compound; symmetry; system; theory; remark; result
an extra N atom in amorphous W4N; -; mean over cells, no tunneling; RPBE + harmonic transition-state theory on rescaled r2SCAN geometries and vibrations; "not checked against measurements; the glass itself settled at a site, which makes this unsure; the glass itself settled at a saddle, which makes this unsure; exchange with the host's own atoms wasn't searched, and may be easier; for H in metallic glasses such barriers are mostly above the measured ones; a learned potential made the glass; may be off by several orders of magnitude"; "common logarithm of the diffusion coefficient D (m² s⁻¹) at 25 °C -39.9; common logarithm of the diffusion coefficient D (m² s⁻¹) at 100 °C -33.2; common logarithm of the diffusion coefficient D (m² s⁻¹) at 400 °C -21.3"
an extra O atom in amorphous VN; -; begun with parallel moments, mean over cells, no tunneling; RPBE + harmonic transition-state theory on rescaled PBEsol geometries and vibrations; "not checked against measurements; a most stable site has a host atom moved to another place, and a lower one may have been missed; the magnetic state may change with the impurity at a site; the glass itself settled at a site, which makes this unsure; mostly host atoms move at a saddle, so the prefactor is poor; leaves out a cell with no converged saddle; for H in metallic glasses such barriers are mostly above the measured ones; a learned potential made the glass; may be off by several orders of magnitude"; "common logarithm of the diffusion coefficient D (m² s⁻¹) at 25 °C -50.3; common logarithm of the diffusion coefficient D (m² s⁻¹) at 100 °C -41.5; common logarithm of the diffusion coefficient D (m² s⁻¹) at 400 °C -25.9"
one additional Cl atom incorporated in an amorphous Mo2C matrix; -; over-barrier hopping only, averaged over simulation cells; r2SCAN + harmonic transition-state theory; "not checked against measurements; a site's energy may be too low, if the glass itself settled; a most stable site has a host atom moved to another place, and a lower one may have been missed; an unconverged hop may be higher; the glass itself settled at a site, which makes this unsure; mostly host atoms move at a saddle, so the prefactor is poor; for H in metallic glasses such barriers are mostly above the measured ones; a learned potential made the glass; may be off by several orders of magnitude"; "common logarithm of the diffusion coefficient D (m² s⁻¹) at 25 °C -66.4; common logarithm of the diffusion coefficient D (m² s⁻¹) at 100 °C -54.4; common logarithm of the diffusion coefficient D (m² s⁻¹) at 400 °C -33.2"
Pd (palladium); Fm-3m; I_i diffusion; r2SCAN+rVV10 + harmonic transition-state theory on rescaled r2SCAN geometries and vibrations; "not checked against measurements; run without spin, though r2SCAN would give the crystal moments; the small cell strains the interstitial, raising its energy; the small cell strains the saddle, raising its energy; one saddle of the network is mostly a move of host atoms, with an assumed prefactor; most of the impurity would be trapped at vacancies, so a measured diffusivity would be lower"; "log₁₀[D(100 °C)/(m² s⁻¹)] -13.4; log₁₀[D(400 °C)/(m² s⁻¹)] -10.1; log₁₀[D(800 °C)/(m² s⁻¹)] -8.7; activation energy for diffusion from the Arrhenius slope at 400 °C 0.54 eV; log10 of the diffusion pre-exponential factor D0 (m²/s) at 400 °C -6.1"
one additional O atom incorporated in an amorphous Ti35Si22N43 matrix; -; over-barrier hopping only, averaged over simulation cells; RPBE + harmonic transition-state theory on rescaled r2SCAN geometries and vibrations; "not checked against measurements; mostly host atoms move at a saddle, so the prefactor is poor; a most stable site has a host atom moved to another place, and a lower one may have been missed; a site's energy may be too low, if the glass itself settled; a cell of the glass isn't fully settled; the settled glass's own saddles weren't calculated, which makes the barrier unsure; for H in metallic glasses such barriers are mostly above the measured ones; a learned potential made the glass; may be off by several orders of magnitude"; "common logarithm of the diffusion coefficient D (m² s⁻¹) at 25 °C -45.2; common logarithm of the diffusion coefficient D (m² s⁻¹) at 100 °C -37.4; common logarithm of the diffusion coefficient D (m² s⁻¹) at 400 °C -23.7"
one additional Ar atom incorporated in an amorphous TiSi matrix; -; over-barrier hopping only, averaged over simulation cells; PBEsol + harmonic transition-state theory on rescaled r2SCAN geometries and vibrations; "not checked against measurements; a site's energy may be too low, if the glass itself settled; a most stable site has a host atom moved to another place, and a lower one may have been missed; the chain of hops may not join up in DFT; for H in metallic glasses such barriers are mostly above the measured ones; a learned potential made the glass; may be off by several orders of magnitude"; "common logarithm of the diffusion coefficient D (m² s⁻¹) at 25 °C -52.2; common logarithm of the diffusion coefficient D (m² s⁻¹) at 100 °C -43.1; common logarithm of the diffusion coefficient D (m² s⁻¹) at 400 °C -27.2"
Ni-Al compound Ni2Al3; P-3m1; F_i diffusion, along the fastest diffusion direction, in the (001) plane; RPBE + harmonic transition-state theory on rescaled r2SCAN geometries and vibrations; "not checked against measurements; the barrier within one plane is at rougher settings; one saddle of the network is mostly a move of host atoms, with an assumed prefactor; one hop wasn't confirmed by a DFT saddle, so a barrier may be higher; reaching this path from the most stable site may cost more"; "log₁₀[D(100 °C)/(m² s⁻¹)] -20.1; log₁₀[D(400 °C)/(m² s⁻¹)] -14.3; log₁₀[D(800 °C)/(m² s⁻¹)] -11.6; activation energy for diffusion from the Arrhenius slope at 400 °C 0.97 eV; log10 of the diffusion pre-exponential factor D0 (m²/s) at 400 °C -7.0"
TiAl (titanium aluminide); P4/mmm; He_i diffusion, along the slowest direction, in the (001) plane; r2SCAN + harmonic transition-state theory; "not checked against measurements; run without spin, though r2SCAN would give the crystal moments; most of the impurity would be trapped at vacancies, so a measured diffusivity would be lower"; "log₁₀[D(100 °C)/(m² s⁻¹)] -10.2; log₁₀[D(400 °C)/(m² s⁻¹)] -8.6; log₁₀[D(800 °C)/(m² s⁻¹)] -7.8; activation energy for diffusion from the Arrhenius slope at 400 °C 0.28 eV; log10 of the diffusion pre-exponential factor D0 (m²/s) at 400 °C -6.5"
Re (rhenium); P63/mmc; N_i diffusion, parallel to [001], where diffusion is fastest; r2SCAN + harmonic transition-state theory; this method missed its lab check on diffusivities; "log₁₀[D(100 °C)/(m² s⁻¹)] -32.0; log₁₀[D(400 °C)/(m² s⁻¹)] -20.0; log₁₀[D(800 °C)/(m² s⁻¹)] -14.4; activation energy for diffusion from the Arrhenius slope at 400 °C 2.00 eV; log10 of the diffusion pre-exponential factor D0 (m²/s) at 400 °C -5.0"
Fe (iron); Im-3m; B_i diffusion, ferromagnetically ordered; PBEsol + harmonic transition-state theory on rescaled RPBE geometries and vibrations; "the same calculation in RPBE missed its lab check on diffusivities; most of the impurity would be trapped at vacancies, so a measured diffusivity would be lower"; "log₁₀[D(100 °C)/(m² s⁻¹)] -14.9; log₁₀[D(400 °C)/(m² s⁻¹)] -11.3; log₁₀[D(800 °C)/(m² s⁻¹)] -9.6; activation energy for diffusion from the Arrhenius slope at 400 °C 0.61 eV; log10 of the diffusion pre-exponential factor D0 (m²/s) at 400 °C -6.7"
NbAl3 (niobium trialuminide); I4/mmm; P_i diffusion, along the fastest diffusion direction, in the (001) plane; PBEsol + harmonic transition-state theory on rescaled r2SCAN geometries and vibrations; "not checked against measurements; most of the impurity would be trapped at vacancies, so a measured diffusivity would be lower"; "log₁₀[D(100 °C)/(m² s⁻¹)] -15.2; log₁₀[D(400 °C)/(m² s⁻¹)] -11.3; log₁₀[D(800 °C)/(m² s⁻¹)] -9.5; activation energy for diffusion from the Arrhenius slope at 400 °C 0.65 eV; log10 of the diffusion pre-exponential factor D0 (m²/s) at 400 °C -6.5"
TaB2 (tantalum diboride); P6/mmm; Cl_i diffusion, near-isotropic diffusion, value for the slowest direction; r2SCAN+rVV10 + harmonic transition-state theory on rescaled r2SCAN geometries and vibrations; "not checked against measurements; the real crystal is probably full of vacancies, unlike this ideal one; the small cell strains the interstitial, raising its energy; the small cell strains the saddle, raising its energy; most of the impurity would be trapped at vacancies, so a measured diffusivity would be lower"; "log₁₀[D(100 °C)/(m² s⁻¹)] -20.6; log₁₀[D(400 °C)/(m² s⁻¹)] -14.1; log₁₀[D(800 °C)/(m² s⁻¹)] -11.2; activation energy for diffusion from the Arrhenius slope at 400 °C 1.06 eV; log10 of the diffusion pre-exponential factor D0 (m²/s) at 400 °C -6.2"
NbB2 (niobium diboride); P6/mmm; Cl_i diffusion, parallel to [001], where diffusion is fastest; PBEsol + harmonic transition-state theory on rescaled r2SCAN geometries and vibrations; "not checked against measurements; the real crystal is probably full of vacancies, unlike this ideal one; the small cell strains the interstitial, raising its energy; the small cell strains the saddle, raising its energy; most of the impurity would be trapped at vacancies, so a measured diffusivity would be lower"; "log₁₀[D(100 °C)/(m² s⁻¹)] -16.9; log₁₀[D(400 °C)/(m² s⁻¹)] -12.5; log₁₀[D(800 °C)/(m² s⁻¹)] -10.4; activation energy for diffusion from the Arrhenius slope at 400 °C 0.74 eV; log10 of the diffusion pre-exponential factor D0 (m²/s) at 400 °C -6.9"
Ru-Al compound Ru2Al3; I4/mmm; He_i diffusion, along the fastest diffusion direction, in the (001) plane; r2SCAN + harmonic transition-state theory; "not checked against measurements; most of the impurity would be trapped at vacancies, so a measured diffusivity would be lower; reaching this path from the most stable site may cost more"; "log₁₀[D(100 °C)/(m² s⁻¹)] -12.0; log₁₀[D(400 °C)/(m² s⁻¹)] -9.4; log₁₀[D(800 °C)/(m² s⁻¹)] -8.2; activation energy for diffusion from the Arrhenius slope at 400 °C 0.43 eV; log10 of the diffusion pre-exponential factor D0 (m²/s) at 400 °C -6.1"
TaN (tantalum mononitride); P-6m2; Ar_i diffusion, Ar on the N site with that atom kicked out in the ground state, along the fastest diffusion direction, [001]; r2SCAN+rVV10 + harmonic transition-state theory on rescaled r2SCAN geometries and vibrations; "not checked against measurements; the small cell strains the interstitial, raising its energy; a lower, broken-up form of the interstitial isn't counted; the small cell strains the saddle, raising its energy; a lower path may have been missed; most of the impurity would be trapped at vacancies, so a measured diffusivity would be lower; reaching this path from the most stable site may cost more"; "log₁₀[D(100 °C)/(m² s⁻¹)] -43.2; log₁₀[D(400 °C)/(m² s⁻¹)] -27.1; log₁₀[D(800 °C)/(m² s⁻¹)] -19.6; activation energy for diffusion from the Arrhenius slope at 400 °C 2.68 eV; log10 of the diffusion pre-exponential factor D0 (m²/s) at 400 °C -7.0"
one additional O atom incorporated in an amorphous Ta36Si14N50 matrix; -; over-barrier hopping only, averaged over simulation cells; PBEsol + harmonic transition-state theory on rescaled r2SCAN geometries and vibrations; "not checked against measurements; a most stable site has a host atom moved to another place, and a lower one may have been missed; one hop may have a higher saddle; the chain of hops may not join up in DFT; leaves out a cell with no converged saddle; for H in metallic glasses such barriers are mostly above the measured ones; a learned potential made the glass; may be off by several orders of magnitude"; "common logarithm of the diffusion coefficient D (m² s⁻¹) at 25 °C -49.7; common logarithm of the diffusion coefficient D (m² s⁻¹) at 100 °C -41.1"
RuO2; P42/mnm; P migration by the interstitial mechanism, in the slowest direction, along [001]; PBEsol + harmonic transition-state theory on rescaled r2SCAN geometries and vibrations; "not checked against measurements; run without spin, though r2SCAN would give the crystal moments; one saddle of the network is mostly a move of host atoms, with an assumed prefactor; a lower path may have been missed; most of the impurity would be trapped at vacancies, so a measured diffusivity would be lower"; "log₁₀[D(100 °C)/(m² s⁻¹)] -31.5; log₁₀[D(400 °C)/(m² s⁻¹)] -20.5; log₁₀[D(800 °C)/(m² s⁻¹)] -15.6; activation energy for diffusion from the Arrhenius slope at 400 °C 1.77 eV; log10 of the diffusion pre-exponential factor D0 (m²/s) at 400 °C -7.3"
an extra He atom in amorphous Ta4N5; -; mean over cells, no tunneling; r2SCAN + harmonic transition-state theory; "not checked against measurements; a cell of the glass isn't fully settled; the settled glass's own saddles weren't calculated, which makes the barrier unsure; for H in metallic glasses such barriers are mostly above the measured ones; a learned potential made the glass; may be off by several orders of magnitude"; "common logarithm of the diffusion coefficient D (m² s⁻¹) at 25 °C -55.8; common logarithm of the diffusion coefficient D (m² s⁻¹) at 100 °C -45.9; common logarithm of the diffusion coefficient D (m² s⁻¹) at 400 °C -28.4"
TiB2 (titanium diboride); P6/mmm; C_i diffusion, along the fastest diffusion direction, in the (001) plane; r2SCAN + harmonic transition-state theory; "not checked against measurements; one hop wasn't confirmed by a DFT saddle, so a barrier may be higher; most of the impurity would be trapped at vacancies, so a measured diffusivity would be lower; reaching this path from the most stable site may cost more"; "log₁₀[D(100 °C)/(m² s⁻¹)] -9.1; log₁₀[D(400 °C)/(m² s⁻¹)] -8.4; log₁₀[D(800 °C)/(m² s⁻¹)] -8.1; activation energy for diffusion from the Arrhenius slope at 400 °C 0.10 eV; log10 of the diffusion pre-exponential factor D0 (m²/s) at 400 °C -7.6"
Ru (ruthenium metal); P63/mmc; S_i diffusion, along the fastest diffusion direction, in the (001) plane; r2SCAN + harmonic transition-state theory; "not checked against measurements; the small cell strains the interstitial, raising its energy; the small cell strains the saddle, raising its energy; most of the impurity would be trapped at vacancies, so a measured diffusivity would be lower"; "log₁₀[D(100 °C)/(m² s⁻¹)] -18.3; log₁₀[D(400 °C)/(m² s⁻¹)] -12.9; log₁₀[D(800 °C)/(m² s⁻¹)] -10.4; activation energy for diffusion from the Arrhenius slope at 400 °C 0.90 eV; log10 of the diffusion pre-exponential factor D0 (m²/s) at 400 °C -6.2"
Ti5Si3 (pentatitanium trisilicide); P63/mcm; B_i diffusion, parallel to [001], where diffusion is fastest; r2SCAN+rVV10 + harmonic transition-state theory on rescaled r2SCAN geometries and vibrations; not checked against measurements; "log₁₀[D(100 °C)/(m² s⁻¹)] -44.7; log₁₀[D(400 °C)/(m² s⁻¹)] -27.2; log₁₀[D(800 °C)/(m² s⁻¹)] -19.1; activation energy for diffusion from the Arrhenius slope at 400 °C 2.90 eV; log10 of the diffusion pre-exponential factor D0 (m²/s) at 400 °C -5.5"
IrSi; Pnma; Cl migration by the interstitial mechanism, in the fastest direction, along [010]; PBEsol + harmonic transition-state theory on rescaled r2SCAN geometries and vibrations; "not checked against measurements; the small cell strains the interstitial, raising its energy; the small cell strains the saddle, raising its energy; most of the impurity would be trapped at vacancies, so a measured diffusivity would be lower"; "log₁₀[D(100 °C)/(m² s⁻¹)] -19.2; log₁₀[D(400 °C)/(m² s⁻¹)] -13.8; log₁₀[D(800 °C)/(m² s⁻¹)] -11.3; activation energy for diffusion from the Arrhenius slope at 400 °C 0.89 eV; log10 of the diffusion pre-exponential factor D0 (m²/s) at 400 °C -7.1"
MoN; Pnma; S migration by the interstitial mechanism, at rest S takes a site of N and pushes that atom out, in the fastest direction, along [010]; RPBE + harmonic transition-state theory on rescaled r2SCAN geometries and vibrations; "not checked against measurements; the small cell strains the interstitial, raising its energy; the barrier along one axis is at rougher settings; a lower path may have been missed; most of the impurity would be trapped at vacancies, so a measured diffusivity would be lower"; "log₁₀[D(100 °C)/(m² s⁻¹)] -66.1; log₁₀[D(400 °C)/(m² s⁻¹)] -39.7; log₁₀[D(800 °C)/(m² s⁻¹)] -27.5; activation energy for diffusion from the Arrhenius slope at 400 °C 4.39 eV; log10 of the diffusion pre-exponential factor D0 (m²/s) at 400 °C -6.9"